With r²SCAN, we obtain for Ir2InPb (space group P4/mmm) an energy of formation of 0.22 eV per atom.